[HSE (25% exact exchange in Si, 33% in Ge) defect energies with mass action] Ge grown at 550 °C and doped with Ga to 10^20.3 cm⁻³ (remark: an upper limit): base-10 logarithm of the compensating charge per cubic centimeter = 12
[our DFT code (r2SCAN)] 4H-SiC:Al ([Al] = 10^17 cm⁻³, growth temperature 1400 °C, anion share 0.7) (remark: an upper limit): base-10 logarithm of the compensating charge per cubic centimeter = 12
[our DFT code (r2SCAN)] lithium-doped Cu2O with a dopant concentration of 10^19 cm⁻³, grown at 1100 °C and anion share 0.4: base-10 logarithm of the compensating charge per cubic centimeter = 17.31
[VASP (PBEsol with hybrid band edges)] niobium-doped WSe2 with a dopant concentration of 10^19.6 cm⁻³, annealed at 425 °C after growth at 900 °C, an anion share of 0.3 and a hydrogen partial pressure of 10^−3.5 bar (remark: an upper limit): base-10 logarithm of the compensating charge per cubic centimeter = 12
[our DFT code (r2SCAN)] niobium-doped WS2 with a dopant concentration of 10^17.3 cm⁻³, grown at 900 °C and anion share 0 (remark: an upper limit): base-10 logarithm of the compensating charge per cubic centimeter = 12
[our DFT code (r2SCAN)] phosphorus-doped ZnTe with a dopant concentration of 10^17 cm⁻³, grown at 900 °C and anion share 0.4 (remark: an upper limit): base-10 logarithm of the compensating charge per cubic centimeter = 12
[VASP (PBEsol)] zinc-doped GaSb with a dopant concentration of 10^18.16 cm⁻³, grown at 400 °C and anion share 0.7 (remark: an upper limit): base-10 logarithm of the compensating charge per cubic centimeter = 12
[VASP (PBEsol with hybrid band edges)] SnS, doped with 10^18.8 cm⁻³ Na, grown at 300 °C with anion share 0.7 (remark: an upper limit): base-10 logarithm of the compensating charge per cubic centimeter = 12